{"formula": "beta-PbO2", "sg": "P42/mnm", "case": "Br substituting for O, 1 in 16", "xc": "DFT (r2SCAN)", "lattice parameter along the a axis [Å]": 5.096, "unit cell dimension c [Å]": 3.478, "average of the 3 shortest interatomic distances from the doping site [Å]": 2.686, "lattice volume change on a per-atom basis [%]": 6.590}
{"formula": "PdAgSn4", "sg": "P4/mmm", "case": "Ge substituting for Sn, 1 in 16", "xc": "DFT (r2SCAN)", "lattice parameter along the a axis [Å]": 4.631, "unit cell dimension c [Å]": 6.655, "average of the 10 shortest interatomic distances from the doping site [Å]": 3.077, "lattice volume change on a per-atom basis [%]": -1.208}
{"formula": "MnCo2Sn", "sg": "Fm-3m", "case": "Cu substituting for Co, 1 in 16", "xc": "DFT (r2SCAN)", "lattice parameter along the a axis [Å]": 5.974, "average of the 8 shortest interatomic distances from the doping site [Å]": 2.637, "lattice volume change on a per-atom basis [%]": 1.188}
{"formula": "orthorhombic MnGa2SbO8", "sg": "Cmmm", "case": "indium substitutional on gallium (InGa), 1 in 4", "xc": "DFT (r2SCAN)", "lattice parameter along the a axis [Å]": 6.383, "b lattice parameter [Å]": 6.574, "unit cell dimension c [Å]": 6.051, "average of the 6 shortest interatomic distances from the doping site [Å]": 2.102, "lattice volume change on a per-atom basis [%]": 3.799}
{"formula": "cubic Fr2NaInF6", "sg": "Fm-3m", "xc": "hybrid DFT (HSE06)", "lattice parameter along the a axis [Å]": 9.093, "calculated density [g/cc]": 6.165, "average nearest-neighbour interatomic distance [Å]": 2.357, "shortest interatomic distance [Å]": 2.098}
{"formula": "orthorhombic RuCoNi2Si8", "sg": "Fmmm", "case": "copper substitutional on nickel (CuNi), 1 in 4", "xc": "DFT (r2SCAN)", "lattice parameter along the a axis [Å]": 7.722, "b lattice parameter [Å]": 7.720, "unit cell dimension c [Å]": 10.80, "average of the 8 shortest interatomic distances from the doping site [Å]": 2.400, "lattice volume change on a per-atom basis [%]": 0.991}
{"formula": "rhombohedral Rh3In3Ga", "sg": "R-3m", "case": "silver substitutional on indium (AgIn), 8.33% Ag", "xc": "DFT (r2SCAN)", "lattice parameter along the a axis [Å]": 8.738, "unit cell dimension c [Å]": 5.544, "average of the 6 shortest interatomic distances from the doping site [Å]": 2.776, "lattice volume change on a per-atom basis [%]": -0.412}
{"formula": "tetragonal CoGa4Al", "sg": "I4/mcm", "case": "lead substitutional on aluminum (PbAl), 1 in 4", "xc": "DFT (r2SCAN)", "lattice parameter along the a axis [Å]": 6.332, "unit cell dimension c [Å]": 9.596, "average of the 2 shortest interatomic distances from the doping site [Å]": 2.507, "lattice volume change on a per-atom basis [%]": 4.519}
{"formula": "GaAl3P3Sb", "sg": "Cm", "xc": "DFT (r2SCAN)", "lattice parameter along the a axis [Å]": 6.879, "b lattice parameter [Å]": 3.973, "unit cell dimension c [Å]": 13.16, "calculated density [g/cc]": 3.373, "average nearest-neighbour interatomic distance [Å]": 2.404, "average distance between Sb and its 4 nearest neighbours [Å]": 2.581}
{"formula": "monoclinic Zr2Ta3Ge4", "sg": "P21/c", "xc": "DFT (r2SCAN)", "lattice parameter along the a axis [Å]": 6.977, "b lattice parameter [Å]": 6.968, "unit cell dimension c [Å]": 6.850, "calculated density [g/cc]": 10.78, "average nearest-neighbour interatomic distance [Å]": 2.631, "conventional unit cell angle β [deg]": 109.9}
{"formula": "SeO2", "sg": "Pmc21", "xc": "HSE06+D3", "lattice parameter along the a axis [Å]": 5.070, "b lattice parameter [Å]": 4.507, "unit cell dimension c [Å]": 7.785}
{"formula": "monoclinic In3Al5PAs7", "sg": "Pm", "xc": "DFT (r2SCAN)", "lattice parameter along the a axis [Å]": 7.114, "b lattice parameter [Å]": 4.109, "unit cell dimension c [Å]": 13.61}
{"formula": "tetragonal LaRhGeO", "sg": "P4/nmm", "xc": "DFT (r2SCAN)", "lattice parameter along the a axis [Å]": 4.130, "unit cell dimension c [Å]": 8.663, "calculated density [g/cc]": 7.428, "average nearest-neighbour interatomic distance [Å]": 2.405, "shortest interatomic distance [Å]": 2.383}
{"formula": "cubic FeSi", "sg": "Pm-3m", "case": "germanium substitutional on iron (GeFe), 1 in 16", "xc": "DFT (r2SCAN)", "lattice parameter along the a axis [Å]": 2.754, "average of the 8 shortest interatomic distances from the doping site [Å]": 2.484, "lattice volume change on a per-atom basis [%]": 2.943}
{"formula": "tetragonal SrMg6Ag2", "sg": "P4/mmm", "case": "yttrium substitutional on strontium (YSr), 1 in 4", "xc": "DFT (r2SCAN)", "remark": "doubtful: the k-mesh, or the interpolation on it, may be too coarse", "lattice parameter along the a axis [Å]": 4.407, "unit cell dimension c [Å]": 10.82}
{"formula": "Heusler NbCo2Al", "sg": "Fm-3m", "case": "Sc substituting for Nb, 1 in 8", "xc": "DFT (r2SCAN)", "lattice parameter along the a axis [Å]": 5.937, "average of the 8 shortest interatomic distances from the doping site [Å]": 2.627, "lattice volume change on a per-atom basis [%]": 0.121}
{"formula": "θ-Al2O3", "case": "rhodium substitutional on aluminum (RhAl) (6-fold site), 1 in 24", "xc": "hybrid DFT (HSE06)", "lattice parameter along the a axis [Å]": 11.84, "b lattice parameter [Å]": 2.920, "unit cell dimension c [Å]": 5.623, "average of the 6 shortest interatomic distances from the doping site [Å]": 2.021, "lattice volume change on a per-atom basis [%]": 0.997}
{"formula": "monoclinic Pd5CuGa6", "sg": "C2/m", "xc": "DFT (r2SCAN)", "lattice parameter along the a axis [Å]": 4.333, "b lattice parameter [Å]": 13.07, "unit cell dimension c [Å]": 6.097}
{"formula": "tetragonal Cd2TiO4", "sg": "P4322", "xc": "DFT (r2SCAN)", "lattice parameter along the a axis [Å]": 6.483, "unit cell dimension c [Å]": 8.756, "calculated density [g/cc]": 6.077, "average nearest-neighbour interatomic distance [Å]": 2.034, "average distance between Ti and its 6 nearest neighbours [Å]": 1.982}
{"formula": "SbVS4", "sg": "P2/m", "xc": "r2SCAN+D3(BJ)", "lattice parameter along the a axis [Å]": 6.152, "b lattice parameter [Å]": 3.471, "unit cell dimension c [Å]": 6.275, "calculated density [g/cc]": 3.961, "average nearest-neighbour interatomic distance [Å]": 2.399, "conventional unit cell angle β [deg]": 109.7}
{"formula": "tetragonal Ti3O4", "sg": "I4/mmm", "xc": "DFT (r2SCAN)", "lattice parameter along the a axis [Å]": 4.125, "unit cell dimension c [Å]": 8.156}
{"formula": "triclinic W2TiMoTe8", "sg": "P1", "case": "bismuth substitutional on molybdenum (BiMo), 1 in 4", "xc": "r2SCAN+rVV10", "lattice parameter along the a axis [Å]": 3.619, "b lattice parameter [Å]": 6.269, "unit cell dimension c [Å]": 14.58, "average of the 6 shortest interatomic distances from the doping site [Å]": 3.028, "lattice volume change on a per-atom basis [%]": 2.374}
{"formula": "Pt2NiAl3", "sg": "R3m", "xc": "DFT (r2SCAN)", "lattice parameter along the a axis [Å]": 4.047, "unit cell dimension c [Å]": 20.87}
{"formula": "rhombohedral MgIn2VO6", "sg": "R3", "xc": "DFT (r2SCAN)", "lattice parameter along the a axis [Å]": 5.271, "unit cell dimension c [Å]": 13.94}
{"formula": "CaVGe3", "sg": "P63/mmc", "xc": "DFT (r2SCAN)", "lattice parameter along the a axis [Å]": 6.151, "unit cell dimension c [Å]": 5.682, "calculated density [g/cc]": 5.510, "average nearest-neighbour interatomic distance [Å]": 2.632, "shortest interatomic distance [Å]": 2.518}
{"formula": "tetragonal YNb2Pd9", "sg": "I4/mmm", "xc": "DFT (r2SCAN)", "lattice parameter along the a axis [Å]": 3.968, "unit cell dimension c [Å]": 24.36}
{"formula": "orthorhombic Ti4BN2", "sg": "Cmcm", "case": "carbon substitutional on boron (CB), 1 in 6", "xc": "DFT (r2SCAN)", "lattice parameter along the a axis [Å]": 3.042, "b lattice parameter [Å]": 9.862, "unit cell dimension c [Å]": 10.18, "average of the 6 shortest interatomic distances from the doping site [Å]": 2.292, "lattice volume change on a per-atom basis [%]": -0.619}
{"formula": "cubic PtN2", "sg": "Pa-3", "case": "aluminum substitutional on platinum (AlPt), 1 in 16", "xc": "DFT (r2SCAN)", "lattice parameter along the a axis [Å]": 4.816, "average of the 6 shortest interatomic distances from the doping site [Å]": 2.046, "lattice volume change on a per-atom basis [%]": -0.282}
{"formula": "monoclinic Sr2RuCoO6", "sg": "C2/m", "xc": "DFT (r2SCAN)", "lattice parameter along the a axis [Å]": 9.596, "b lattice parameter [Å]": 5.485, "unit cell dimension c [Å]": 5.546}
{"formula": "orthorhombic CdHg3Te4", "sg": "Pmn21", "xc": "DFT (r2SCAN)", "lattice parameter along the a axis [Å]": 9.275, "b lattice parameter [Å]": 8.033, "unit cell dimension c [Å]": 7.621}
{"formula": "trigonal Fe3Co2Ni5", "sg": "P3m1", "case": "zinc substitutional on cobalt (ZnCo) (next to 6 Co and 6 Ni), 12.5% Zn", "xc": "DFT (PBEsol)", "lattice parameter along the a axis [Å]": 2.464, "unit cell dimension c [Å]": 20.21, "average of the 12 shortest interatomic distances from the doping site [Å]": 2.468, "lattice volume change on a per-atom basis [%]": 0.487}
{"formula": "rhombohedral Ca2PdAl3", "sg": "R-3m", "case": "gallium substitutional on aluminum (GaAl), 1 in 12", "xc": "DFT (r2SCAN)", "lattice parameter along the a axis [Å]": 5.542, "unit cell dimension c [Å]": 13.54, "average of the 6 shortest interatomic distances from the doping site [Å]": 2.793, "lattice volume change on a per-atom basis [%]": -0.326}